Relaxed structures from a DFT study of Si2Cl6 adsorbed on Si-terminated CoSi2(111) precovered with 5.4 CH2CHCH2 per nm²

They can include metastable forms and reference structures, such as a clean host or a free molecule. Learned potentials proposed many of the starting structures, and made any amorphous part.

A slab (C18Cl6Co36H30Si74), relaxed in rev-vdW-DF2 with the first 54 atoms held:
164
Lattice="11.3475 0 0 -5.6737 9.8272 0 0 0 32.5" pbc="T T F"
Si 0 2.184 6
Si 3.783 2.184 6
Si 7.565 2.184 6
Si -1.891 5.46 6
Si 1.891 5.46 6
Si 5.674 5.46 6
Si -3.782 8.735 6
Si 0 8.735 6
Si 3.783 8.735 6
Co 1.891 1.092 6.772
Co 5.674 1.092 6.772
Co 9.456 1.092 6.772
Co 0 4.368 6.772
Co 3.783 4.368 6.772
Co 7.565 4.368 6.772
Co -1.891 7.643 6.772
Co 1.891 7.643 6.772
Co 5.674 7.643 6.772
Si 0 0 7.544
Si 3.783 0 7.544
Si 7.565 0 7.544
Si -1.891 3.276 7.544
Si 1.891 3.276 7.544
Si 5.674 3.276 7.544
Si -3.783 6.552 7.544
Si 0 6.552 7.544
Si 3.783 6.552 7.544
Si 1.891 1.092 9.088
Si 5.674 1.092 9.088
Si 9.456 1.092 9.088
Si 0 4.368 9.088
Si 3.783 4.368 9.088
Si 7.565 4.368 9.088
Si -1.891 7.643 9.088
Si 1.891 7.643 9.088
Si 5.674 7.643 9.088
Co 0 0 9.861
Co 3.783 0 9.861
Co 7.565 0 9.861
Co -1.891 3.276 9.861
Co 1.891 3.276 9.861
Co 5.674 3.276 9.861
Co -3.783 6.552 9.861
Co 0 6.552 9.861
Co 3.783 6.552 9.861
Si 0 2.184 10.633
Si 3.783 2.184 10.633
Si 7.565 2.184 10.633
Si -1.891 5.46 10.633
Si 1.891 5.46 10.633
Si 5.674 5.46 10.633
Si -3.782 8.735 10.633
Si 0 8.735 10.633
Si 3.783 8.735 10.633
Si 0.012 0 12.137
Si -1.865 3.321 12.136
Si 1.92 3.301 12.137
Si 5.684 3.33 12.147
Si -1.86 9.811 12.132
Si 1.903 9.821 12.138
Si -3.778 6.564 12.152
Si 0.039 6.577 12.159
Si 3.793 6.563 12.162
Co 3.804 2.217 12.91
Co 0.025 2.235 12.99
Co 7.581 2.246 12.974
Co -1.87 5.509 13.03
Co 1.926 5.468 12.998
Co -3.763 8.766 13.022
Co 5.663 5.492 13.083
Co 0.034 8.763 13.065
Co 3.773 8.755 13.056
Si 1.927 1.118 13.486
Si 5.674 1.131 13.489
Si 9.475 1.128 13.469
Si 0.028 4.398 13.555
Si 7.571 4.405 13.559
Si -1.877 7.669 13.576
Si 5.688 7.675 13.557
Si 3.776 4.327 13.676
Si 1.889 7.604 13.676
Si 0.078 1.398 15.209
Si 7.609 1.443 15.16
Si 3.809 1.602 15.224
Si -1.881 4.663 15.277
Si 1.913 4.867 15.341
Si -3.744 7.956 15.333
Si 3.767 7.985 15.323
Si 5.682 4.705 15.353
Si -0.036 8.022 15.35
Co 9.523 0.326 15.542
Co 1.994 0.317 15.568
Co 5.671 0.382 15.598
Co 7.574 3.571 15.648
Co 5.681 6.888 15.644
Co 0.051 3.581 15.652
Co -1.865 6.819 15.666
Co 3.749 3.722 16.036
Co 1.833 7.052 16.049
Si 9.493 2.457 16.503
Si 1.867 2.448 16.587
Si 5.73 2.473 16.603
Si 7.58 5.745 16.639
Si 5.711 9.079 16.586
Si 1.937 9.328 16.59
Si -0.046 5.724 16.662
Si 3.84 5.917 16.699
Si -1.856 9.114 16.672
C 3.716 3.304 18.11
C 1.728 6.801 18.123
C 2.491 2.438 18.378
C 5.095 2.72 18.389
C 0.674 5.746 18.434
C 3.195 6.525 18.409
H -4.148 8.889 18.387
C 9.486 2.107 18.504
C 7.311 5.893 18.549
C -5.167 9.303 18.466
C 7.866 0.157 18.56
H 0.659 0.557 18.619
H 3.597 4.26 18.615
H 1.098 4.753 18.644
H 3.718 7.481 18.556
H -2.007 7.641 18.595
H 1.403 7.737 18.586
H -0.465 8.483 18.595
C -1.555 8.647 18.578
H 2.753 1.419 18.687
C 8.198 1.537 18.694
H 10.346 1.453 18.654
H 6.264 5.602 18.745
H -3.988 6.982 18.712
H 7.384 2.244 18.857
H -1.737 3.108 18.932
H 5.73 3.459 18.903
H 2.993 9.305 18.882
H 5.07 1.798 18.989
H 1.22 9.742 19.006
H 1.815 2.863 19.135
H -2.044 5.368 19.343
H 3.38 5.913 19.313
H 0.005 6.032 19.261
C 8.228 5.222 19.51
C 5.514 8.693 19.648
H 5.452 7.601 19.66
C -1.976 9.38 19.805
H -3.052 9.473 19.982
C 7.832 4.503 20.567
C 4.515 0.039 20.749
C 5.068 9.359 20.722
H -0.071 9.785 20.681
H 10.799 0.62 20.793
H 6.772 4.35 20.788
Cl 0.111 3.344 21.306
H 8.548 4.05 21.255
Cl 1.902 7.573 21.518
H 4.117 0.532 21.639
H 4.635 8.832 21.573
Cl 3.374 3.962 21.732
Si 1.512 4.152 22.572
Cl -1.044 6.646 22.803
Si 0.981 6.415 22.933
Cl 1.459 3.126 24.342
Cl 1.64 6.983 24.788

A slab (C18Cl6Co36H30Si74), relaxed in rev-vdW-DF2 with the first 54 atoms held:
164
Lattice="11.3475 0 0 -5.6737 9.8272 0 0 0 32.5" pbc="T T F"
Si 0 2.184 6
Si 3.783 2.184 6
Si 7.565 2.184 6
Si -1.891 5.46 6
Si 1.891 5.46 6
Si 5.674 5.46 6
Si -3.782 8.735 6
Si 0 8.735 6
Si 3.783 8.735 6
Co 1.891 1.092 6.772
Co 5.674 1.092 6.772
Co 9.456 1.092 6.772
Co 0 4.368 6.772
Co 3.783 4.368 6.772
Co 7.565 4.368 6.772
Co -1.891 7.643 6.772
Co 1.891 7.643 6.772
Co 5.674 7.643 6.772
Si 0 0 7.544
Si 3.783 0 7.544
Si 7.565 0 7.544
Si -1.891 3.276 7.544
Si 1.891 3.276 7.544
Si 5.674 3.276 7.544
Si -3.783 6.552 7.544
Si 0 6.552 7.544
Si 3.783 6.552 7.544
Si 1.891 1.092 9.088
Si 5.674 1.092 9.088
Si 9.456 1.092 9.088
Si 0 4.368 9.088
Si 3.783 4.368 9.088
Si 7.565 4.368 9.088
Si -1.891 7.643 9.088
Si 1.891 7.643 9.088
Si 5.674 7.643 9.088
Co 0 0 9.861
Co 3.783 0 9.861
Co 7.565 0 9.861
Co -1.891 3.276 9.861
Co 1.891 3.276 9.861
Co 5.674 3.276 9.861
Co -3.783 6.552 9.861
Co 0 6.552 9.861
Co 3.783 6.552 9.861
Si 0 2.184 10.633
Si 3.783 2.184 10.633
Si 7.565 2.184 10.633
Si -1.891 5.46 10.633
Si 1.891 5.46 10.633
Si 5.674 5.46 10.633
Si -3.782 8.735 10.633
Si 0 8.735 10.633
Si 3.783 8.735 10.633
Si 0.012 0 12.137
Si -1.866 3.32 12.136
Si 1.919 3.3 12.137
Si 5.684 3.329 12.147
Si -1.861 9.811 12.132
Si 1.902 9.82 12.138
Si -3.779 6.564 12.152
Si 0.038 6.577 12.159
Si 3.793 6.563 12.162
Co 3.803 2.216 12.91
Co 0.024 2.234 12.99
Co 7.58 2.245 12.974
Co -1.871 5.509 13.03
Co 1.925 5.468 12.998
Co -3.764 8.765 13.023
Co 5.662 5.492 13.083
Co 0.033 8.763 13.065
Co 3.772 8.754 13.056
Si 1.927 1.118 13.486
Si 5.673 1.131 13.489
Si 9.475 1.127 13.469
Si 0.027 4.397 13.555
Si 7.571 4.404 13.559
Si -1.877 7.668 13.576
Si 5.687 7.675 13.557
Si 3.775 4.327 13.675
Si 1.888 7.603 13.676
Si 0.076 1.397 15.209
Si 7.608 1.441 15.16
Si 3.808 1.601 15.224
Si -1.883 4.662 15.276
Si 1.911 4.866 15.341
Si -3.746 7.955 15.333
Si 3.765 7.984 15.323
Si 5.68 4.703 15.352
Si -0.038 8.021 15.351
Co 9.522 0.325 15.542
Co 1.992 0.315 15.568
Co 5.669 0.381 15.598
Co 7.573 3.57 15.647
Co 5.68 6.887 15.643
Co 0.05 3.58 15.652
Co -1.866 6.818 15.666
Co 3.748 3.721 16.035
Co 1.831 7.051 16.049
Si 9.491 2.455 16.503
Si 1.865 2.447 16.587
Si 5.729 2.472 16.602
Si 7.579 5.744 16.638
Si 5.709 9.078 16.586
Si 1.936 9.326 16.59
Si -0.048 5.723 16.662
Si 3.838 5.916 16.699
Si -1.858 9.113 16.673
C 3.714 3.303 18.11
C 1.724 6.799 18.124
C 2.489 2.437 18.377
C 5.093 2.72 18.388
C 0.67 5.745 18.435
C 3.192 6.523 18.409
H -4.15 8.887 18.388
C 9.484 2.105 18.503
C 7.308 5.89 18.548
C -5.17 9.299 18.467
C 7.864 0.155 18.56
H 0.653 0.552 18.623
H 3.594 4.26 18.615
H 1.093 4.752 18.647
H 3.714 7.479 18.556
H -2.007 7.641 18.599
H 1.399 7.735 18.586
H -0.466 8.486 18.597
C -1.556 8.648 18.579
H 2.752 1.418 18.687
C 8.196 1.534 18.694
H 10.344 1.451 18.653
H 6.259 5.606 18.741
H -3.983 6.979 18.712
H 7.382 2.242 18.856
H -1.74 3.106 18.931
H 5.728 3.46 18.9
H 2.991 9.303 18.882
H 5.069 1.799 18.989
H 1.218 9.739 19.006
H 1.813 2.862 19.135
H -2.052 5.352 19.346
H 3.377 5.912 19.313
H 0 6.032 19.261
C 8.219 5.212 19.509
C 5.511 8.683 19.645
H 5.455 7.591 19.656
C -1.979 9.385 19.804
H -3.056 9.473 19.981
C 7.816 4.49 20.562
C 4.509 0.053 20.745
C 5.059 9.344 20.72
H -0.076 9.803 20.677
H 10.784 0.605 20.794
H 6.754 4.342 20.779
H 8.527 4.029 21.249
Cl 0.09 3.314 21.294
Cl 1.894 7.581 21.527
H 4.11 0.548 21.632
H 4.627 8.812 21.57
Cl 3.338 3.98 21.744
Si 1.467 4.159 22.564
Cl -1.116 6.634 22.64
Si 0.899 6.42 22.89
Cl 1.409 3.153 24.346
Cl 1.441 6.997 24.778

A slab (C18Cl6Co36H30Si74), relaxed in rev-vdW-DF2 with the first 54 atoms held:
164
Lattice="11.3475 0 0 -5.6737 9.8272 0 0 0 32.5" pbc="T T F"
Si 0 2.184 6
Si 3.783 2.184 6
Si 7.565 2.184 6
Si -1.891 5.46 6
Si 1.891 5.46 6
Si 5.674 5.46 6
Si -3.782 8.735 6
Si 0 8.735 6
Si 3.783 8.735 6
Co 1.891 1.092 6.772
Co 5.674 1.092 6.772
Co 9.456 1.092 6.772
Co 0 4.368 6.772
Co 3.783 4.368 6.772
Co 7.565 4.368 6.772
Co -1.891 7.643 6.772
Co 1.891 7.643 6.772
Co 5.674 7.643 6.772
Si 0 0 7.544
Si 3.783 0 7.544
Si 7.565 0 7.544
Si -1.891 3.276 7.544
Si 1.891 3.276 7.544
Si 5.674 3.276 7.544
Si -3.783 6.552 7.544
Si 0 6.552 7.544
Si 3.783 6.552 7.544
Si 1.891 1.092 9.088
Si 5.674 1.092 9.088
Si 9.456 1.092 9.088
Si 0 4.368 9.088
Si 3.783 4.368 9.088
Si 7.565 4.368 9.088
Si -1.891 7.643 9.088
Si 1.891 7.643 9.088
Si 5.674 7.643 9.088
Co 0 0 9.861
Co 3.783 0 9.861
Co 7.565 0 9.861
Co -1.891 3.276 9.861
Co 1.891 3.276 9.861
Co 5.674 3.276 9.861
Co -3.783 6.552 9.861
Co 0 6.552 9.861
Co 3.783 6.552 9.861
Si 0 2.184 10.633
Si 3.783 2.184 10.633
Si 7.565 2.184 10.633
Si -1.891 5.46 10.633
Si 1.891 5.46 10.633
Si 5.674 5.46 10.633
Si -3.782 8.735 10.633
Si 0 8.735 10.633
Si 3.783 8.735 10.633
Si -1.864 3.319 12.135
Si 1.919 3.298 12.137
Si 5.685 3.329 12.147
Si -5.662 9.826 12.138
Si -1.859 9.81 12.133
Si 1.904 9.819 12.138
Si -3.777 6.564 12.151
Si 0.04 6.577 12.159
Si 3.794 6.564 12.163
Co 3.803 2.216 12.912
Co 0.025 2.233 12.992
Co 7.582 2.244 12.973
Co -1.869 5.509 13.029
Co 1.925 5.467 12.992
Co -3.762 8.765 13.024
Co 5.664 5.493 13.08
Co 0.036 8.762 13.067
Co 3.772 8.753 13.06
Si 1.927 1.117 13.489
Si 5.675 1.131 13.488
Si 9.476 1.126 13.471
Si 0.029 4.397 13.555
Si 7.572 4.405 13.556
Si -1.876 7.668 13.576
Si 5.689 7.675 13.559
Si 3.776 4.33 13.672
Si 1.89 7.598 13.683
Si 0.078 1.397 15.212
Si 7.61 1.438 15.159
Si 3.808 1.595 15.224
Si -1.879 4.661 15.274
Si 5.682 4.703 15.347
Si 1.913 4.876 15.338
Si -3.743 7.955 15.335
Si 3.767 7.985 15.329
Si -0.034 8.02 15.352
Co 9.524 0.325 15.546
Co 1.992 0.315 15.573
Co 5.672 0.38 15.594
Co 7.575 3.569 15.641
Co 5.682 6.887 15.645
Co 0.054 3.581 15.652
Co -1.862 6.816 15.663
Co 3.748 3.718 16.026
Co 1.833 7.059 16.068
Si 9.492 2.457 16.5
Si 1.866 2.449 16.59
Si 5.731 2.472 16.594
Si 7.581 5.742 16.631
Si 5.715 9.078 16.598
Si 1.936 9.329 16.597
Si -0.044 5.722 16.667
Si 3.841 5.913 16.696
Si -1.853 9.114 16.668
C 3.721 3.295 18.101
C 1.733 6.797 18.141
C 2.497 2.432 18.381
C 5.1 2.713 18.381
C 0.681 5.736 18.439
C 3.202 6.514 18.411
H -4.148 8.901 18.423
C 9.478 2.112 18.498
C 7.315 5.883 18.538
C -5.175 9.297 18.488
C 7.85 0.166 18.561
H 0.627 0.553 18.649
H 3.603 4.255 18.598
H 1.11 4.743 18.639
H 3.727 7.469 18.562
H -2.086 7.649 18.581
H 1.415 7.728 18.622
H -0.49 8.379 18.568
C -1.566 8.621 18.564
H 2.76 1.41 18.679
C 8.188 1.544 18.689
H 10.337 1.458 18.655
H 6.277 5.563 18.742
H -4.018 6.974 18.698
H 7.378 2.256 18.848
H -1.749 3.114 18.924
H 5.735 3.454 18.894
H 2.968 9.309 18.895
H 5.078 1.79 18.983
H 1.196 9.76 18.996
H 1.832 2.856 19.15
H -2.019 5.394 19.301
H 3.393 5.897 19.309
H 0.015 6.008 19.273
C 8.259 5.243 19.494
C 5.49 8.665 19.649
H 5.479 7.571 19.663
C -1.917 9.366 19.806
H -2.979 9.577 19.977
C 7.889 4.545 20.574
C 4.957 9.307 20.698
H 0.011 9.513 20.709
H 10.627 0.57 20.771
H 6.834 4.392 20.817
C -1.061 9.722 20.773
Cl -0.003 3.322 21.282
H 8.619 4.113 21.259
Cl 4.136 3.93 21.508
H 4.506 8.756 21.525
H 4.267 0.402 21.675
Cl 2.164 6.599 22.005
Si 2.824 4.83 22.801
Si 1.017 3.37 23.062
Cl 1.697 1.488 23.495
Cl -0.237 4.023 24.54
Cl 3.75 5.183 24.591

A slab (C18Cl6Co36H30Si74), relaxed in rev-vdW-DF2 with the first 54 atoms held:
164
Lattice="11.3475 0 0 -5.6737 9.8272 0 0 0 32.5" pbc="T T F"
Si 0 2.184 6
Si 3.783 2.184 6
Si 7.565 2.184 6
Si -1.891 5.46 6
Si 1.891 5.46 6
Si 5.674 5.46 6
Si -3.782 8.735 6
Si 0 8.735 6
Si 3.783 8.735 6
Co 1.891 1.092 6.772
Co 5.674 1.092 6.772
Co 9.456 1.092 6.772
Co 0 4.368 6.772
Co 3.783 4.368 6.772
Co 7.565 4.368 6.772
Co -1.891 7.643 6.772
Co 1.891 7.643 6.772
Co 5.674 7.643 6.772
Si 0 0 7.544
Si 3.783 0 7.544
Si 7.565 0 7.544
Si -1.891 3.276 7.544
Si 1.891 3.276 7.544
Si 5.674 3.276 7.544
Si -3.783 6.552 7.544
Si 0 6.552 7.544
Si 3.783 6.552 7.544
Si 1.891 1.092 9.088
Si 5.674 1.092 9.088
Si 9.456 1.092 9.088
Si 0 4.368 9.088
Si 3.783 4.368 9.088
Si 7.565 4.368 9.088
Si -1.891 7.643 9.088
Si 1.891 7.643 9.088
Si 5.674 7.643 9.088
Co 0 0 9.861
Co 3.783 0 9.861
Co 7.565 0 9.861
Co -1.891 3.276 9.861
Co 1.891 3.276 9.861
Co 5.674 3.276 9.861
Co -3.783 6.552 9.861
Co 0 6.552 9.861
Co 3.783 6.552 9.861
Si 0 2.184 10.633
Si 3.783 2.184 10.633
Si 7.565 2.184 10.633
Si -1.891 5.46 10.633
Si 1.891 5.46 10.633
Si 5.674 5.46 10.633
Si -3.782 8.735 10.633
Si 0 8.735 10.633
Si 3.783 8.735 10.633
Si 0.012 0 12.137
Si -1.866 3.321 12.136
Si 1.919 3.3 12.137
Si 5.683 3.33 12.147
Si -1.861 9.811 12.132
Si 1.903 9.82 12.138
Si -3.779 6.564 12.152
Si 0.038 6.577 12.159
Si 3.793 6.564 12.162
Co 3.802 2.216 12.911
Co 0.024 2.235 12.991
Co 7.581 2.246 12.973
Co -1.872 5.509 13.03
Co 1.925 5.468 12.997
Co -3.765 8.766 13.023
Co 5.661 5.492 13.084
Co 0.033 8.763 13.065
Co 3.772 8.755 13.056
Si 1.926 1.118 13.488
Si 5.673 1.131 13.487
Si 9.475 1.128 13.468
Si 0.027 4.398 13.555
Si 7.57 4.405 13.56
Si -1.878 7.669 13.575
Si 5.687 7.675 13.558
Si 3.775 4.327 13.676
Si 1.888 7.603 13.677
Si 0.076 1.399 15.21
Si 7.609 1.442 15.159
Si 3.807 1.598 15.224
Si -1.883 4.663 15.277
Si 1.913 4.869 15.34
Si -3.748 7.958 15.334
Si -0.038 8.02 15.35
Si 3.766 7.986 15.325
Si 5.679 4.704 15.353
Co 9.522 0.327 15.542
Co 1.99 0.318 15.572
Co 5.671 0.38 15.593
Co 7.573 3.571 15.648
Co 5.678 6.888 15.646
Co 0.051 3.582 15.651
Co -1.869 6.819 15.663
Co 3.747 3.718 16.034
Co 1.833 7.055 16.052
Si 9.492 2.458 16.503
Si 1.865 2.448 16.595
Si 5.73 2.471 16.596
Si 7.576 5.746 16.641
Si 5.708 9.08 16.591
Si 1.936 9.329 16.591
Si -0.048 5.726 16.657
Si 3.837 5.915 16.701
Si -1.859 9.116 16.668
C 3.718 3.293 18.107
C 1.727 6.799 18.125
C 2.482 2.444 18.392
C 5.093 2.694 18.382
C 0.664 5.751 18.429
C 3.191 6.513 18.415
H -4.158 8.866 18.399
C 9.498 2.099 18.503
C -5.166 9.306 18.472
C 7.86 0.163 18.559
H 0.686 0.558 18.608
H 10.351 1.433 18.637
H 3.617 4.253 18.607
C 7.31 5.884 18.552
H 3.718 7.465 18.574
H -2.009 7.63 18.57
H 1.408 7.737 18.591
H -0.466 8.468 18.58
C -1.555 8.635 18.566
H 2.733 1.426 18.715
C 8.206 1.54 18.695
H 1.08 4.758 18.654
H -4.018 6.973 18.721
H 6.273 5.562 18.757
H 7.399 2.255 18.863
H -1.709 3.094 18.941
H 5.729 3.419 18.914
H 2.978 9.303 18.886
H 5.061 1.759 18.963
H 1.209 9.758 19
H 1.811 2.89 19.146
H -0.008 6.046 19.249
H -2.02 5.402 19.308
H 3.369 5.891 19.314
C 8.26 5.233 19.496
H 5.415 7.645 19.702
C 5.497 8.735 19.663
C -1.972 9.345 19.808
H -3.048 9.439 19.989
C 7.901 4.501 20.557
C 5.051 9.435 20.716
H -0.064 9.72 20.69
H 10.803 0.698 20.761
H 6.85 4.322 20.799
C -1.151 9.8 20.765
H 8.641 4.063 21.229
Cl 4.004 3.584 21.498
Cl 1.681 7.402 21.548
H 4.593 8.938 21.572
H 4.13 0.438 21.67
Cl 0.25 4.396 21.977
Si 1.51 5.791 22.801
Si 3.626 4.818 23.088
Cl 5.064 6.275 23.165
Cl 0.758 6.41 24.6
Cl 3.654 3.72 24.816
